DFT results

* PrBC (space group I4mm): PET-OMat-S (machine-learned potential) elastic constant C11 141.9 GPa, elastic constant C12 43.42 GPa, elastic constant C13 9.51 GPa, elastic constant C33 286.1 GPa, elastic constant C44 -17.19 GPa
* MoZr2VN4 (space group P4mm, no. 99): MACE-MPA-0 (machine-learned potential) elastic constant C11 407.5 GPa, elastic constant C12 221.9 GPa, elastic constant C13 140.9 GPa, elastic constant C33 353.9 GPa, elastic constant C44 -374.9 GPa
* B2 TiRh (space group Pm-3m): DFT-PBEsol (remark: doubtful: the cell is unstable against strain in DFT) elastic constant C11 160.5 GPa, elastic constant C12 230.7 GPa, elastic constant C44 66.54 GPa
* Ti (space group Im-3m): DFT (LDA) (remark: doubtful: the cell is unstable against strain in DFT) elastic constant C11 119.6 GPa, elastic constant C12 129.5 GPa, elastic constant C44 36.86 GPa
* Mo2Co (space group Fm-3m, no. 225): PET-OMat-S (machine-learned potential) (remark: doubtful: the cell is unstable against strain in DFT) elastic constant C11 236.3 GPa, elastic constant C12 200.1 GPa, elastic constant C44 -24.45 GPa
* CdAg2Sn (space group F-43m, no. 216): PET-OMat-S (machine-learned potential) elastic constant C11 42.06 GPa, elastic constant C12 66.16 GPa, elastic constant C44 10.64 GPa
* Sn2HgSeTe2 (space group P3m1, no. 156): DFT-PBE (remark: doubtful: the cell is unstable against strain in DFT) elastic constant C11 45.28 GPa, elastic constant C12 40.96 GPa, elastic constant C13 34.64 GPa, elastic constant C33 54.73 GPa, elastic constant C44 -16.36 GPa
* BaSiN2 (space group R3m, no. 160): PET-MAD-S 1.6+D3(BJ) (machine-learned potential) (remark: doubtful: the cell is unstable against strain in DFT) elastic constant C11 146.8 GPa, elastic constant C12 76.55 GPa, elastic constant C13 40.07 GPa, elastic constant C33 232.8 GPa, elastic constant C44 -42.73 GPa
* BaCdBiF (space group P4/nmm): DFT-PBE (remark: doubtful: the cell is unstable against strain in DFT) elastic constant C11 75.91 GPa, elastic constant C12 17.37 GPa, elastic constant C13 24.72 GPa, elastic constant C33 38.70 GPa, elastic constant C44 -8.49 GPa
* WRh (space group Pm-3m, no. 221), in the unit cell of WMo: PET-OMat-S (machine-learned potential) elastic constant C11 -44.21 GPa, elastic constant C12 331.9 GPa, elastic constant C44 32.85 GPa
* Mg3PbF8 (space group Pm-3m, no. 221): SevenNet-0 (machine-learned potential) (remark: doubtful: the cell is unstable against strain in DFT) elastic constant C11 182.8 GPa, elastic constant C12 56.27 GPa, elastic constant C44 -27.33 GPa
* Co (space group Im-3m, no. 229): DFT-PBEsol (remark: doubtful: the cell is unstable against strain in DFT) elastic constant C11 209.3 GPa, elastic constant C12 250.1 GPa, elastic constant C44 156.5 GPa